DFT results

GGA-PBEsol gives a (010) slab of orthorhombic HfZrTiN3 in Imm2 (t_film = 6.7 Å) an average distance from each atom to its closest neighbor of 2.142 angstrom, a separation of the film's two opposite outermost atomic planes of 4.608 angstrom and a shortest interatomic distance of 2.024 angstrom.